| compound | symmetry | case | functional | remark | result |
|---|---|---|---|---|---|
| amorphous Al2O3/bixbyite In2O3(001) heterostructure containing a near-interface C_O center with extra H | - | located in bixbyite-type In2O3 at a distance of 6.2 Å from interface 1 | HISS | one site in one model; includes a wider rearrangement of the stack; an unsure charge correction; its depth differs with its charge; the passivant doesn't stay bonded at the defect; not checked against measurements | H binding energy Eb (vs. free atom, EF at the bixbyite In2O3 VBM, positive = bound) 4.53 eV; Eb vs. free H atom (EF = Ev + Eg/2 in bixbyite In2O3, > 0 if bound) 2.75 eV |
| a-InGaO (In:Ga = 3:1) | - | In atom (bonded to 6 O at 2.19 to 2.37 Å), no defects, quench #6 | HSE06 on r2SCAN geometries | such values missed their lab check, which had only other elements; a learned potential made the glass | ¹¹⁵In NMR quadrupolar coupling parameter C_Q 179 MHz |
| hexagonal gallium mononitride | - | vacant Ga site paired with a Fe atom occupying a Ga lattice site, μ_tot(q = -2) = 6 μB, μ_tot(q = -3) = 5 μB, q = -3 in a metastable atomic configuration | DFT-r2SCAN | the spin is unsure; a lower electronic state was found; such energies were too low in their lab check | vertical emission energy for radiative capture of an electron by the defect in charge state -2 0.13 eV; vertical excitation energy from the defect level to the CBM, initial charge state -3 0.98 eV; vertical emission energy for radiative hole capture at charge state -3 1.39 eV; optical ionization energy (vertical) for hole detrapping from charge -2 2.23 eV |
| bare (100)-oriented silicon surface with asymmetric dimers in a primitive (2×2) pattern | - | N atom (bonded to 2 C and Si, and to Si of the surface; one of 2 alike) of intact adsorbed SiH2(NEt2)2, areal coverage of 0.42 per square nanometer | HSE06 ΔSCF on r2SCAN+rVV10 geometries | its lab check passed, but had no case like this; partly dissociated, with a bond stretched by over 18%; at best metastable, as a reacted form is lower | binding energy Eb of the nitrogen 1s level with respect to the vacuum level of the surface without adsorbates (calibrated to one measured line) 403.99 eV |
| non-crystalline Ru48Al12N40 | - | from a melt-quench simulation | DFT-PBEsol | some light atoms bonded to each other; not fully relaxed; a learned potential made the glass | ρ 8.00 g cm⁻³ |
| InGaZnO4:I (R3m, 2.78% substitution on the O site, [I] = 1.4×10²¹ cm⁻³) | - | layered host with Ga and Zn in separate planes, neutral periodic dopants, site surrounded by 1 Ga and 3 Zn, undoped r2SCAN lattice kept, no SOC | LAK on r2SCAN geometries | the same calculation in HSE06 missed its lab check | electron optical effective mass 0.466 m₀; bare plasma frequency ωp 2.01 eV |
| ZrB2 | P6/mmm | F trapped at a vacancy of B, F next to 3 Zr and 4 B | r2SCAN+rVV10 on rescaled r2SCAN geometries | not checked against measurements | Eb of interstitial F to the vacancy (no ZPE, Eb > 0 for attraction) 3.36 eV; energy released when the vacancy captures an interstitial F atom (positive if exothermic, with r²SCAN zero-point correction) 3.37 eV |
| free-standing (101) slab of polar orthorhombic (Pca21) ZrO2 with 8 cation layers | - | polarization along c, H2O adsorbed on both sides, 1 per side per 37 Å² surface cell | one-shot HSE06 on r2SCAN+rVV10 orbitals and geometries | not checked against measurements; the bare film is only metastable; it may have no barrier to the lower form; sensitive to the arrangement of H; only metastable | ionization energy shift with respect to the bare film (referenced to the bulk band edge, average of both faces) 0.20 eV |